DFT results

gaseous AsH2⁺, singlet, cation of: arsenic dihydride
functional: ωB97X-D3(BJ)
central atom–ligand distance d(As–H): 1.522 Å
H–As–H valence angle: 92 °

gaseous AsH2Ph, name: phenylarsine
functional: ωB97X-D3(BJ)
central atom–ligand distance d(As–H): 1.520 Å
central atom–ligand distance d(As–C): 1.950 Å
bond angle ∠(C–As–H): 96 °
H–As–H valence angle: 92 °